C16H20O (P-1) / r2SCAN+rVV10 / energy above the convex hull 120 meV/atom / atomization energy per atom 4.80 eV/atom / volumetric mass density 1.29 g cm⁻³
La$_{3}$AlGe (C2/m, No. 12) / r²SCAN / nearest-neighbour Al–Al distance 2.68 Å / shortest La–Ge bond length 3.15 Å / nearest-neighbour La–La distance 3.17 Å
Li$_{3}$TcH$_{7}$ (P1, No. 1) / r²SCAN / E(VB) − E(VB−1) in the spin channel of the valence-band maximum 0.12 eV
Fe$_{4}$GaGe$_{3}$ (R3, No. 146) / r²SCAN / average volume per atom 13 A^3/atom
AgBi$_{2}$S$_{4}$ (Fd-3m, No. 227) / r2SCAN+rVV10 / ε$_{2}$^inter(0.5 eV) 13 / ε$_{2}$^inter(0.75 eV) 4.8 / ε$_{2}$^inter(1 eV) 3.3 / ε$_{2}$^inter(1.25 eV) 2.7 / ε$_{2}$^inter(1.5 eV) 3.7 / ε$_{2}$^inter(2 eV) 3.4
Ta$_{4}$InAlC$_{2}$ (P-6m2, No. 187) / r²SCAN (remark: metallic, and in good metals electrons carry most of the heat) / B/G 1.68 / longitudinal sound velocity v$_{L}$ 5.36 km s⁻¹ / transverse wave speed c$_{T}$ 3.09 km s⁻¹ / average sound speed v$_{avg}$ 3.43 km s⁻¹ / Debye temperature θ$_{D}$ 415 K / minimum lattice thermal conductivity 1.1 W/m-K
Y4BiN3 (P63/mmc) / r²SCAN (remark: metallic, and in good metals electrons carry most of the heat) / B/G 1.77 / longitudinal sound velocity v$_{L}$ 5.54 km s⁻¹ / transverse wave speed c$_{T}$ 3.15 km s⁻¹ / average sound speed v$_{avg}$ 3.50 km s⁻¹ / Debye temperature θ$_{D}$ 399 K / minimum lattice thermal conductivity 0.96 W/m-K
CaAuSi (P-6m2, No. 187) / r²SCAN / average Ca Bader charge 1.46 e / average Au Bader charge -1.43 e / average Si Bader charge -0.04 e
C$_{9}$H$_{11}$N$_{3}$O$_{4}$ (P2$_{1}$, No. 4) / r2SCAN+rVV10 / shortest H–N bond length 1.01 Å / shortest H–O bond length 1.04 Å / shortest C–H bond length 1.08 Å / shortest C–O bond length 1.23 Å / shortest C–N bond length 1.34 Å
KMg$_{3}$In$_{2}$ (Immm, No. 71) / r²SCAN / unscreened free-carrier plasma energy ħω_p 4.11 eV / minimum Drude plasma frequency over polarization directions 2.95 eV / first (lowest) plasmon energy 10.15 eV / total solar absorptance of an opaque surface 38 % / visible light transmittance of a 10 nm film 17 % / hyperbolic window width 0.07 eV
La$_{3}$Ge$_{3}$Si (Imm2, No. 44) / r²SCAN / unscreened free-carrier plasma energy ħω_p 2.81 eV / minimum Drude plasma frequency over polarization directions 2.11 eV / first (lowest) plasmon energy 13.47 eV / total solar absorptance of an opaque surface 49 % / visible light transmittance of a 10 nm film 33 % / hyperbolic window width 0.00 eV
GeTe (germanium telluride) (Cmcm, No. 63) / r2SCAN+rVV10 / effective mass of electrons 0.13 mₑ
Eu$_{3}$Pd$_{2}$ (R-3, No. 148) / r²SCAN / ε$_{2}$^inter(0.5 eV) 54 / ε$_{2}$^inter(0.75 eV) 34 / ε$_{2}$^inter(1 eV) 28 / ε$_{2}$^inter(1.25 eV) 24 / ε$_{2}$^inter(1.5 eV) 20 / ε$_{2}$^inter(2 eV) 15
VRh$_{3}$Ge$_{2}$ (Imma, No. 74) / r²SCAN / density of states at the Fermi level 0.34 per eV per atom
Pd$_{3}$RhTe$_{2}$ (Ibam, No. 72) / r²SCAN / mean Bader atomic volume of palladium 17.2 Å3 / mean Bader atomic volume of rhodium 15.3 Å3 / mean Bader atomic volume of tellurium 21.6 Å3
Ba7Mn(BO3)6 (R-3) / r2SCAN+U / site-projected magnetic moment of Mn 2.77 μ_B